First-principles data

According to r²SCAN with spin–orbit coupling, CrGeTe₃ (R3̄, rhombohedral) has an orbital moment per Cr atom (M ∥ c) of 0.003 Bohr magnetons, an orbital moment per Te atom (M ∥ c) of 0.006 Bohr magnetons and a tellurium orbital moment m_orb for S ∥ a of 0.014 Bohr magnetons.
At the r²SCAN with spin–orbit coupling level, MoCoNi₂ (Cmcm, orthorhombic) shows a μ_orb of Mo (spins ∥ b) of 0.003 Bohr magnetons, a μ_orb of Ni (spins ∥ b) of 0.012 Bohr magnetons and a cobalt orbital moment m_orb for S ∥ a of 0.047 Bohr magnetons.
According to r²SCAN with spin–orbit coupling, TiMnRh₂ (P4/mmm, tetragonal) has an orbital moment per Mn atom (M ∥ c) of 0.016 Bohr magnetons, an orbital moment per Rh atom (M ∥ c) of 0.024 Bohr magnetons, a titanium orbital moment m_orb for S ∥ a of -0.011 Bohr magnetons, a manganese orbital moment m_orb for S ∥ a of 0.015 Bohr magnetons and a rhodium orbital moment m_orb for S ∥ a of 0.028 Bohr magnetons.
At the r²SCAN with spin–orbit coupling level, TaFeRuGe (F4̄3m, cubic) shows an orbital moment per Ru atom (M ∥ c) of 0.013 Bohr magnetons and a ruthenium orbital moment m_orb for S ∥ a of 0.003 Bohr magnetons.
According to r²SCAN with spin–orbit coupling, MnGe (P2₁3, cubic) has a local orbital moment on Mn with [0 1 0.62] as the spin quantisation axis of 0.016 Bohr magnetons and a manganese orbital moment m_orb for S ∥ a of 0.014 Bohr magnetons.
At the r²SCAN with spin–orbit coupling level, Co₃Ni₂Rh₂ (C2/m, monoclinic) shows a local orbital moment on Ni with [1 0 −0.22] as the spin quantisation axis of 0.057 Bohr magnetons, a local orbital moment on Rh with [1 0 −0.22] as the spin quantisation axis of 0.052 Bohr magnetons, a local orbital moment on Ni with [0.26 0 1] as the spin quantisation axis of 0.057 Bohr magnetons and a local orbital moment on Rh with [0.26 0 1] as the spin quantisation axis of 0.054 Bohr magnetons.
According to r²SCAN with spin–orbit coupling, MgNi₂Pt₉ (P4/mmm, tetragonal) has an orbital moment per Ni atom (M ∥ c) of 0.024 Bohr magnetons and a nickel orbital moment m_orb for S ∥ a of 0.027 Bohr magnetons.
At the r²SCAN with spin–orbit coupling level, Hf₂V₃Mn (R3̄m, rhombohedral) shows an orbital moment per Mn atom (M ∥ c) of -0.017 Bohr magnetons, a hafnium orbital moment m_orb for S ∥ a of 0.012 Bohr magnetons and a vanadium orbital moment m_orb for S ∥ a of -0.061 Bohr magnetons.
According to r²SCAN with spin–orbit coupling, CoRhAs (Pnma) has an orbital moment per Co atom (M ∥ c) of 0.026 Bohr magnetons.
According to r²SCAN with spin–orbit coupling, K₂Cd₂IrO₆ (C2/m, monoclinic) has a local orbital moment on Ir with [0.56 0 1] as the spin quantisation axis of -0.022 Bohr magnetons and a local orbital moment on Ir with [1 0 −0.20] as the spin quantisation axis of 0.006 Bohr magnetons.
At the r²SCAN with spin–orbit coupling level, MnFe₄Ni₁₅ (P4/mmm, tetragonal) shows an orbital moment per Mn atom (M ∥ c) of 0.013 Bohr magnetons and a manganese orbital moment m_orb for S ∥ a of 0.014 Bohr magnetons.
According to r²SCAN with spin–orbit coupling, hauerite (MnS2) (Pa-3) has an orbital moment per Mn atom (M ∥ c) of 0.006 Bohr magnetons and a manganese orbital moment m_orb for S ∥ a of 0.006 Bohr magnetons.
At the r²SCAN with spin–orbit coupling level, CsBe₂MoF₈ (R3̄, rhombohedral) shows an orbital moment per Mo atom (M ∥ c) of -0.070 Bohr magnetons and a molybdenum orbital moment m_orb for S ∥ a of -0.074 Bohr magnetons.
According to r²SCAN with spin–orbit coupling, VPd₂Pt₄ (C2/m, monoclinic) has a local orbital moment on V with [0.53 0 1] as the spin quantisation axis of 0.048 Bohr magnetons, a local orbital moment on Pd with [0.53 0 1] as the spin quantisation axis of 0.006 Bohr magnetons and a μ_orb of Pd (spins ∥ b) of -0.002 Bohr magnetons.
At the r²SCAN with spin–orbit coupling level, MgRuNbO₆ (P4₂nm, tetragonal) shows an orbital moment per Ru atom (M ∥ c) of -0.012 Bohr magnetons and a ruthenium orbital moment m_orb for S ∥ a of -0.018 Bohr magnetons.
At the r²SCAN with spin–orbit coupling level, C14 HfFe₂ shows an orbital moment per Hf atom (M ∥ c) of -0.043 Bohr magnetons and a hafnium orbital moment m_orb for S ∥ a of -0.045 Bohr magnetons.